{"formula": "LaSiO₃F", "sg": "P-62c, no. 190", "xc": "r2SCAN", "bulk modulus [GPa]": 113}
{"formula": "Li₃N (lithium nitride)", "sg": "P6₃/mmc, no. 194", "experiment": "Li3N (P6/mmm): formation enthalpy -164.6 kJ/mol (298 K)", "xc": "HSE06+D3", "formation energy [eV per atom]": -0.59}
{"formula": "MgHg₄Te₅", "sg": "I-4m2, no. 119", "xc": "r2SCAN", "volume [Å³ per atom]": 35.1}
{"formula": "Mg₄CdTe₅", "sg": "P3m1, no. 156", "xc": "r²SCAN+rVV10", "net magnetic moment [μB per atom]": 0.00}
{"formula": "Cu₂ZnSiTe₃S", "sg": "Cm, no. 8", "xc": "r2SCAN", "density [g/cm³]": 5.46, "energy above competing phases [meV/atom]": 48, "cohesive energy [eV/atom]": 3.27}
{"formula": "K₂Pt(CN)₄ (potassium tetracyanoplatinate)", "sg": "Pccn, no. 56", "xc": "HSE06", "net magnetic moment [μB per atom]": 0.00}
{"formula": "U₂Co₃Si", "sg": "P6₃/mmc, no. 194", "xc": "r2SCAN", "net magnetic moment [μB per atom]": 0.00}
{"formula": "SrPt₂B", "sg": "P6₂22, no. 180", "xc": "r2SCAN", "calculated band gap [eV]": 0.00}